Within GGA-PBE, a neutral native oxygen interstitial (O_{i}) in NbO4Sc [No. 4] (pure-element reservoirs, 24-atom supercell) is found to have an E_form of 0.41 eV. Within LDA, O5Ti4(100) surface [No. 87] (10.0 Å slab) is found to have a work function φ of 2.76 eV.